Computed values

formula; space group; case; theory; remark; result
the first intermediate in the aqueous cleavage of the Sn-O bond of Sn(CH3)2(OH)-OSn(OH)2CH3 (a cluster model of a tin-oxo resist) by HF2⁻; -; "3 further explicit waters, etchant at 1 mol/L, a path on which the metal first binds the new group; at this point: with the bond whole and a new group other than water on the metal"; B3LYP-D4/C-PCM; -; "interatomic distance r(Sn-O) for the bond to the departing group 2.004 Å; Sn–F bond distance (new bond) 2.114 Å; angle θ between the newly formed bond and the bond to the leaving group (LG) 89 °"
copper (Cu); Fm-3m, cubic; Ge_Cu-O_i pair, 108-site supercell, 1.82 Å apart, sharing no host neighbours, O beside 3 Cu; r2SCAN meta-GGA; not checked against measurements; E_bind (> 0 attractive, < 0 repulsive) -0.285 eV